Computed values

Formula & Symmetry & System & measured & Theory & Static permittivity \\
\hline
γ-Ge3N4 & Fd-3m & at 10 GPa & Ge3N4 (amorphous): static permittivity 8 (film, vapor deposited, average over growth temperatures) & r2SCAN+D3(BJ) & 13.7 \\
tetragonal MgBe$_{2}$ZnSe$_{4}$ & P$\bar{4}$2m & - & - & PBEsol+U & 8.5 \\